At the PET-OMAD-S (machine-learned potential) level, the (010) surface of orthorhombic CV2 (space group Pbcn) (film thickness 11.4 Å) shows a surface energy of 3.5 J m⁻².
At the PET-MAD-S 1.6 (machine-learned potential) level, the (100) surface of LiCu3 (space group I4/mmm) (9.1 Å film) shows a surface energy of 1.4 J m⁻².
According to PBEsol, the (110) surface of rock salt TlBr (space group Fm-3m) (film thickness 9.3 Å) has a surface energy of 0.2 J m⁻².
According to WC, the (010) surface of monoclinic ZnHg3Cd2Te6 (space group Cm) (film thickness 6.7 Å) (remark: doubtful: it includes the strain energy of another functional's geometry) has a surface energy of 0.3 J m⁻².